Simulation summary

Task: estimate the r²SCAN+rVV10 result for a free-standing (111) film of 5 cation layers cut from polar orthorhombic (Pca21) ZrO2 (polar axis c, at -3% biaxial strain, bare, faces named by its polarization as cut) (remark: not checked against measurements; the film left that phase as it relaxed, and what it became depends on the search; the k-mesh can miss a band edge).
Answer: ionisation energy of the positively polarised face 7.44 eV, IP (P⁻ surface) 7.44 eV, P+ surface electron affinity 3.09 eV, EA (negative polar face) 3.09 eV and calculated Eg (counting any surface states) 4.35 eV

Q: What does r²SCAN+rVV10 give for a free-standing (011) film of 3 cation layers cut from non-polar orthorhombic (Pbcn) Hf0.5Zr0.5O2 (indexed on a 4.9 × 5.7 × 5.2 Å cell, Hf and Zr in alternate planes, bare) (remark: the same calculation in HSE06 missed its lab check; it may have no barrier to the lower form; only metastable; the k-mesh can miss a band edge)?
A: The depth of the bulk valence band maximum below the higher of the two surface vacuum levels is 7.13 eV and the ionisation energy I from bulk Ev at the face with lower E_vac is 6.70 eV.